Ag5Mg6Tl (space group Cmmm) | r2SCAN | net spin moment 0.00 μB/atom